DFT results

## adsorbed Pd 2-mer on O-modified Mo(110) (2×1 adlayer, θ = 1/2, threefold-coordinated sites), putative ground state, reactive adsorption included
DFT (PBEsol) results
remark: the same calculation in r2SCAN+rVV10 missed its lab check; may include a change of the surface itself; it reacts with the surface, and a lower structure may well be missing
binding energy per atom against isolated adatoms (positive if bound): 0.24 eV
energy per atom relative to the bulk metal: 0.26 eV
binding energy per atom against free atoms (positive if bound): 4.19 eV

## bare Cu(100), ordered monolayer of the carboxylic acid C13H23F3O2 (R-COOH → RCOO* + ½ H2, R = 12,12,12-trifluorododecyl), 4.51 molecules per nm², 2 per cell
rev-vdW-DF2 results
number of gauche bonds in the tails: 0 per cell
mean number of bonds to the surface: 2.5 per molecule
mean bond length from the molecule's O to the surface's Cu: 2.04 Å

## activated complex in the gas-phase protolytic reaction between TiBr4 and CH3CH2OH that yields Ti(CH3CH2O)Br3 and HBr, S = 0 pathway
ωB97X-D3(BJ) results
Ti-Br distance (breaking bond): 2.89 Å
Ti-Br Mayer bond order (breaking bond): 0.45
H-O distance (breaking bond): 1.32 Å
H-O Mayer bond order (breaking bond): 0.27
Ti-O distance (forming bond): 1.86 Å
Ti-O Mayer bond order (forming bond): 0.81

## fully OH-passivated Si(111) (one group on each first-layer atom), gain peak (mostly the antisymmetric C-H stretch of CH3 bonded to Si) in the infrared difference spectrum (after less before, reacting groups only, field normal to the surface, 20 cm-1 line width) of the step O-H* + SiMe3(NMe2) → O-SiMe3* + HNMe2, simulation cell of 1.2 nm²
r²SCAN+rVV10 results
remark: not checked against measurements; an idealized termination; the product may have lower forms
infrared intensity gained (per cell, as that of one line of the same height): 10 km/mol

## underdense amorphous InGaZnO4 of density 4.75 g/cm³, O atom (neighbours Zn at 1.91 Å (which has 4 O), Ga at 1.92 Å (4 O), In at 2.11 Å (3 O); 2.08 Å from the defect) at an O vacancy with one H 4.1 Å away (charge 0; as H on metal; the missing O was bonded to 1 In and 2 Ga; the metals nearest to the vacant site are In at 1.7 Å, Ga at 2.3 Å, Zn at 2.3 Å, Zn at 3.8 Å and Ga at 3.8 Å)
HSE06 on r²SCAN geometries results
remark: not checked against measurements; a learned potential made the glass; this form is never the stable one in HSE06
isotropic ¹⁷O hyperfine coupling: -81.0 MHz
principal ¹⁷O hyperfine value (smallest in size): -67.0 MHz
principal ¹⁷O hyperfine value (middle in size): -67.0 MHz
principal ¹⁷O hyperfine value (largest in size): -110 MHz

## ordered Hf0.5Zr0.5O2 (Pc, No. 7), Cr at the Hf position, total magnetization (μB): 2 for q = 0, 3 for q = -1
DD-r²SCAN results
remark: the host also self-traps holes; such values missed their lab check
vertical emission energy if radiative (hole capture at charge -1): 0.63 eV
vertical photoionization energy (hole release from charge 0): 3.20 eV

## (100) LiF surface, ligand transfer F* + ZrCl4 → Cl* + ZrFCl3, which hands Cl to a top Li atom (originally bonded to 5 F), cell area 1.18 nm²
RPBE//r²SCAN+rVV10 results
remark: r2SCAN+rVV10 missed its lab check on barriers; no saddle was found
activation barrier (from the adsorbed state): 0.17 eV

## tantalum nitride (TaN) (P-6m2, No. 187), cleavage along a (10-10) plane doped with Cl at N sites, WC-type structure, 2.95 Cl per nm² or 1 per 4 primitive surface cells, neutral cell, cleaved between planes 1.70 Å apart, N-terminated on one side and Ta-terminated on the other
PBEsol on rescaled r²SCAN geometries results
remark: not checked against measurements; may be of another magnetic state; the clean faces are a reconstruction, which may need heat to form
change in the relaxed work of separation per Cl atom (its segregation energy from the crystal to the new surface, negative if it embrittles): -5.21 eV
relative change in the relaxed work of separation (from the pure crystal's): -59.2 %
relaxed work of separation (both faces together): 1.715 J/m²

## gallium phosphide (GaP) (F-43m, No. 216), Li_i at the P-terminated core of the 90° Shockley partial, Burgers vector 1/6⟨112⟩, line along ⟨110⟩, glide plane (111), core structure: glide set, with the double-period reconstruction, one defect per 15.4 Å of line
HSE06 on r²SCAN geometries results
remark: not checked against measurements
most stable charge state (at the core, Fermi level at mid-gap): -1 e
most stable charge state (in the bulk, Fermi level at mid-gap): 1 e

## a 2-atom Co cluster on bare α-MoO3(010), lowest flat-lying form
r²SCAN+rVV10 results
remark: may include a change of the surface itself; an atom lies within the surface; the flat form isn't level
shortest Co-Co distance within the cluster: 2.80 Å
shortest distance to a surface O atom: 1.80 Å
net Bader charge on the cluster: 2.14 e
net Hirshfeld spin moment on the cluster: 1.1 μB
adhesion energy against the free cluster frozen in this shape (positive if bound): 6.51 eV

## amorphous gallium-zinc oxide (1:5 Ga:Zn), Ga atom (bonded to 4 O; 3.45 Å from the defect) at interstitial H (charge -1; as a hydroxyl; nearest metals Zn at 2.3 Å, Zn at 2.5 Å, Zn at 2.8 Å, Zn at 3.0 Å and Zn at 3.4 Å)
r2SCAN meta-GGA results
remark: such values missed their lab check; a learned potential made the glass; metals trap two of the electrons, and in HSE06 such forms are almost never as stable as charge +1; includes a lasting rearrangement of the glass; the sign means little, as η is near 1
quadrupole coupling C_Q of ⁷¹Ga: -11.3 MHz
field-gradient asymmetry η: 0.94

## carbon (C) (Fd-3m, No. 227), pair made of a substitutional As impurity and an interstitial H atom, net spin moment: 1 μB for charge +1, 0 μB for charge 0, metastable defect configuration for charge 0
HSE06 hybrid DFT results
remark: the pair isn't bound at some charges; such values missed their lab check
relaxation energy (charge +1, from the geometry of charge 0): 0.23 eV
Huang Rhys factor (charge +1, from the geometry of charge 0): 2.3
effective phonon energy (charge +1, along the +1/0 configuration coordinate): 98 meV
relaxation energy (charge 0, from the geometry of charge +1): 0.25 eV
Huang Rhys factor (charge 0, from the geometry of charge +1): 2.7
effective phonon energy (charge 0, along the +1/0 configuration coordinate): 91 meV